Calculated properties

Crystal & Symmetry & Method & ΔEf [eV per atom] \\
\hline
cubic perovskite CaNbO3 & Pm-3m & MACE-MPA-0 (machine-learned potential) & -2.80 \\